Simulation summary

At the optB88-vdW//rev-vdW-DF2 level, a layer of surface-bound NH2 on a (110) slab of tetragonal MoSi2 terminated by both Mo and Si atoms (slab area 1.25 × 10⁻¹⁴ cm² per cell) (remark: not checked against measurements; the surface itself rearranges; at best metastable in rev-vdW-DF2) shows a mean formation energy per adsorbate at 15.2 per nm², against NH3(g) and H2(g) of 0.03 eV.
According to RPBE//rev-vdW-DF2, SiH3-covered Si-terminated C54-TiSi2(111) (slab area 1.36 × 10⁻¹⁴ cm² per cell) (remark: not checked against measurements; the surface itself rearranges; at best metastable in rev-vdW-DF2) has a mean formation energy per adsorbate at 8.8 per nm², against SiH4(g) and H2(g) of 0.30 eV.